Computed values

formula & symmetry & system & experiment & functional & remark & result \\
\hline
Ba2SrFe2O6 & No. 139 & - & - & r2SCAN+U & - & mean phonon frequency (Ba) 113 cm-1; mean phonon frequency (Sr) 150 cm-1; mean phonon frequency (Fe) 254 cm-1; mean phonon frequency (O) 355 cm-1 \\
KH3PO3F & No. 14 & electrons as charge carriers & - & r2SCAN+SOC & - & highest power factor over relaxation time (300 K) 12 ×10¹⁰ W/(m K² s); highest power factor over relaxation time (600 K) 23 ×10¹⁰ W/(m K² s); highest power factor over relaxation time (900 K) 29 ×10¹⁰ W/(m K² s) \\
LiNbO3-type MgTiO3 & - & - & MgTiO3 (geikielite (hexagonal), R-3): refractive index = 2.19 (mean index) & r2SCAN & - & electronic permittivity 4.69; ionic permittivity 17.2; refractive index 2.17; birefringence 0.113; reflectance below the gap 0.136; electronic polarisability 6.71 Å³ per formula unit \\
CaMg2As2 & No. 164 & electrons as charge carriers & - & r2SCAN+SOC & - & Seebeck coefficient at 300 K (doping 1e+18 per cm³) -556 μV/K; Seebeck coefficient at 300 K (doping 1e+19 per cm³) -358 μV/K; Seebeck coefficient at 300 K (doping 1e+20 per cm³) -172 μV/K; Seebeck coefficient at 300 K (doping 1e+21 per cm³) -42 μV/K \\
Ag2Bi2Al2S3Cl8 & P-62c & - & - & r2SCAN+rVV10 & without LO-TO splitting & top optical phonon 564 cm⁻¹ \\
chalcopyrite CuAlSe2 & - & at a temperature of 300 K & - & r2SCAN & - & cubic forces at classical thermal displacements percent of harmonic 20; four phonon percent of heat carrying phonons scattering 15; tunnelling percent of conductivity 2 \\
D024 HfPd3 & P63/mmc & holes & - & HSE06+SOC & - & Seebeck coefficient at 600 K (doping 1e+18 per cm³) 3 μV/K; Seebeck coefficient at 600 K (doping 1e+19 per cm³) 3 μV/K; Seebeck coefficient at 600 K (doping 1e+20 per cm³) 3 μV/K; Seebeck coefficient at 600 K (doping 1e+21 per cm³) 3 μV/K \\
CoSi3P3 & No. 4 & - & - & r2SCAN+SOC & The undoped crystal's own electrons and holes change the coefficient by 10 μV/K or more up to 10¹⁸ per cm³ at 900 K, and the second set's often at heavier doping and lower temperature too. Those values hang on the gap, and on giving electrons and holes the same relaxation time. r2SCAN usually makes a gap too narrow. HSE06 gives these bands a gap of 1.87 eV & undoped conductivity over relaxation time (best conducting, 900 K) 0.0037 ×10¹⁸ per Ω m s; undoped conductivity over relaxation time (second, 900 K) 0.0022 ×10¹⁸ per Ω m s; undoped conductivity over relaxation time (third, 900 K) 0.0011 ×10¹⁸ per Ω m s \\
AgCo2F6 & No. 2 & - & - & HSE06 & - & electronic permittivity 5.51; refractive index 2.35; birefringence 1.514; reflectance below the gap 0.162; electronic polarisability 16.5 Å³ per formula unit \\
Sr3Ga3TaSi2O14 & No. 150 & - & - & r2SCAN & signs depend on the cell's orientation & ions' part of the Pockels coefficient (r11) 0.03 pm/V; ions' part of the Pockels coefficient (r41) -0.30 pm/V \\
Ca5P8 & No. 12 & - & - & r2SCAN & - & rms displacement along one axis at 0 K (Ca) 0.053 Å; rms displacement along one axis at 0 K (P) 0.050 Å \\
delafossite CuGaO2 & No. 166 & at a temperature of 600 K & - & r2SCAN & - & cubic forces at classical thermal displacements percent of harmonic 23; four phonon percent of heat carrying phonons scattering 22; tunnelling percent of conductivity 2 \\
GaCrMoO6 & No. 102 & - & - & r2SCAN+U & - & rms displacement at 298 K (O, c) 0.065 Å; rms displacement at 298 K (O, perpendicular to c) 0.072 Å \\
CrHfNbO6 & P42nm & - & - & r2SCAN+U & - & rms displacement at 298 K (Cr, c) 0.052 Å; rms displacement at 298 K (Cr, perpendicular to c) 0.057 Å; rms displacement at 298 K (Hf, c) 0.056 Å; rms displacement at 298 K (Hf, perpendicular to c) 0.070 Å; rms displacement at 298 K (Nb, c) 0.055 Å; rms displacement at 298 K (Nb, perpendicular to c) 0.066 Å \\
Ba3MgRhO6 & No. 167 & - & - & r2SCAN & - & rms displacement at 298 K (Ba, c) 0.081 Å; rms displacement at 298 K (Ba, perpendicular to c) 0.079 Å; rms displacement at 298 K (Mg, c) 0.077 Å; rms displacement at 298 K (Mg, perpendicular to c) 0.087 Å; rms displacement at 298 K (Rh, c) 0.058 Å; rms displacement at 298 K (Rh, perpendicular to c) 0.062 Å \\
ZnNi4O5 & No. 12 & - & - & r2SCAN+U & - & rms displacement along one axis at 0 K (Zn) 0.040 Å; rms displacement along one axis at 0 K (Ni) 0.037 Å; rms displacement along one axis at 0 K (O) 0.053 Å \\